DFT results

r2SCAN+rVV10 run on Zr3Se2 (No. 69) finished: density of states within about 0.4 eV of the Fermi energy = 0.417 states/eV per atom
r²SCAN run on AgCuAl3 (No. 107), neutral v_Ag defect, 45-atom supercell (remark: doubtful) finished: density of states within about 0.4 eV of the Fermi energy = 0.328 states/eV per atom
PBEsol run on Ni12P5 (P-1), neutral Ni-on-P antisite (10-fold site), 34-atom cell finished: density of states within about 0.4 eV of the Fermi energy = 0.663 states/eV per atom
SG4 run on Ni8In2P (No. 123) finished: density of states within about 0.4 eV of the Fermi energy = 0.857 states/eV per atom
BEEF-vdW run on MoAl5 (No. 167), Fe_Al defect (next to 9 Al and 3 Mo), dopant: Fe, 3.33% finished: density of states within about 0.4 eV of the Fermi energy = 0.266 states/eV per atom, electron spin polarization in an energy window around EF = -14.79 %, total spin moment per cell = 2.635 μB, max. atomic spin moment ms = 2.143 μB
LDA run on Mg2Pt9Sb (P4/mmm), Cd substituting for Mg, 1 in 8 finished: density of states within about 0.4 eV of the Fermi energy = 0.636 states/eV per atom
PBEsol run on AgCu2Cl4 (P-42m), neutral Cu vacancy, 28-atom cell finished: density of states within about 0.4 eV of the Fermi energy = 0.960 states/eV per atom, electron spin polarization in an energy window around EF = -18.93 %, total spin moment per cell = 3.199 μB, max. atomic spin moment ms = 0.261 μB
r2SCAN+SOC run on ZrTi5C6 (C2/m) finished: density of states within about 0.4 eV of the Fermi energy = 0.140 states/eV per atom
r²SCAN run on YSc2Zn (P4/mmm) finished: density of states within about 0.4 eV of the Fermi energy = 1.159 states/eV per atom
r²SCAN run on BaLaTi2O6 (No. 123), neutral N_i defect, 30-atom supercell finished: density of states within about 0.4 eV of the Fermi energy = 0.240 states/eV per atom
PBEsol run on AgCu4AuSn2 (No. 38) finished: density of states within about 0.4 eV of the Fermi energy = 0.265 states/eV per atom
PBEsol run on Rb2OsF6 (No. 225), neutral F_i defect, 36-atom supercell finished: density of states within about 0.4 eV of the Fermi energy = 0.431 states/eV per atom, electron spin polarization in an energy window around EF = -88.80 %, total spin moment per cell = 7 μB, max. atomic spin moment ms = 1.235 μB
HISS run on TiNb7Al4C4 (No. 156), Ge_C defect (site 2 of 4), dopant: Ge, 25% finished: density of states within about 0.4 eV of the Fermi energy = 0.335 states/eV per atom
PBEsol run on Ge6Si3C (No. 8), Bi_Ge defect (site 3 of 6), 1 out of 18 (remark: doubtful: it relaxed to a cell whose proportions differ from the given one's by over 8%) finished: density of states within about 0.4 eV of the Fermi energy = 0.189 states/eV per atom
PBEsol run on Au7AgIn2Sn2 (No. 12) finished: density of states within about 0.4 eV of the Fermi energy = 0.356 states/eV per atom
HISS run on TaW2Mo3 (No. 123) finished: density of states within about 0.4 eV of the Fermi energy = 0.353 states/eV per atom
PBEsol run on Ag3AuSe2 (No. 155) finished: density of states within about 0.4 eV of the Fermi energy = 0.096 states/eV per atom
v2-sregTM run on Y2Ni4Ga3Si (No. 115) finished: density of states within about 0.4 eV of the Fermi energy = 0.628 states/eV per atom
PBEsol run on Y3TiGa12 (No. 123), neutral Ga_i defect, 32-atom supercell finished: density of states within about 0.4 eV of the Fermi energy = 0.399 states/eV per atom
PBEsol run on Zr3Ir2RhAl3 (No. 157), neutral Al_Zr defect, 27-atom supercell finished: density of states within about 0.4 eV of the Fermi energy = 0.577 states/eV per atom
HSE06 run on Sr2IrZn (R3m) finished: density of states within about 0.4 eV of the Fermi energy = 0.500 states/eV per atom
HISS run on Zr5In3 (P63/mcm) finished: density of states within about 0.4 eV of the Fermi energy = 0.706 states/eV per atom
r2SCAN+D3(BJ) run on Mo2V2S5Se3 (Pm), neutral Se-on-Mo antisite (next to 6 S), 24-atom cell finished: density of states within about 0.4 eV of the Fermi energy = 0.442 states/eV per atom
r2SCAN-L run on SnGe4C (I-4m2) finished: density of states within about 0.4 eV of the Fermi energy = 0.196 states/eV per atom